Hf3TiGe7TcF32 (space group P1) by r2SCAN+rVV10 -> modulus of elasticity in shear 13 GPa, Young modulus 33 GPa
BaMgTe2 (space group Pnma) by hybrid DFT (HSE06) -> calculated band gap E_g 2.3 eV
BC9N2 (space group Pm) by r2SCAN+rVV10 -> crystal density 2.25 g/cm³, signed distance to the hull of all other phases (positive above) 132 meV atom⁻¹, atomization energy per atom 7.21 eV per atom, D(E_F) 0.05 per eV per atom
AgInOF2 (space group Pnma) by r2SCAN+rVV10 -> ΔH_f -1.8 eV per atom
PdPtAu (space group P-3m1) by DFT (r2SCAN) -> total magnetic moment per atom 0.0 μB/atom
germanium(II) fluoride (space group P212121) by r2SCAN+D4 -> crystal density 3.92 g/cm³; vs lab value: density 3.64 g/cm³ (orthorhombic, 298 K)
Ta4ReN3 (space group P-6m2) by DFT (r2SCAN) -> V/N 12 Å³/atom
LaPdSbO (space group P4/nmm), (102) face, slab: large by RPBE -> DFT-RPBE CO adsorption energy -0.61 eV
MgBe10C4N2 (space group P-4m2) by hybrid DFT (HSE06) -> calculated band gap E_g 2.4 eV
CoRh2S4 (space group C2/m) by r2SCAN+rVV10 -> modulus of elasticity in shear 88 GPa, Young modulus 223 GPa
SbAsOSeS (space group P21/c) by r2SCAN+D4 -> crystal density 4.56 g/cm³
La2SiSb (space group Cmcm) by DFT (r2SCAN) -> ΔH_f -1.1 eV per atom
NaNi2GaO6 (space group Pmm2) by r2SCAN+U+rVV10 -> calculated E_g^dir 1.71 eV
Rb2Lu2Ti3O10 (space group Pc) by DFT (r2SCAN) -> calculated band gap E_g 2.7 eV
LaBi8Fe7B16O48 (space group P-1) by a learned potential, on a structure that the potential relaxed and DFT didn't -> MLIP-relaxed volume (no DFT relaxation) 10.90 Å³/atom, MLIP formation energy (MLIP-relaxed structure, no DFT relaxation) -2.165 eV per atom, ΔE_MLIP vs. competing phases (MLIP-relaxed, not DFT-relaxed) 37 meV atom⁻¹
Tl3InSn3O12 (space group P-1) by DFT (r2SCAN) -> crystal density 8.69 g/cm³, signed distance to the hull of all other phases (positive above) 50 meV atom⁻¹, atomization energy per atom 4.15 eV per atom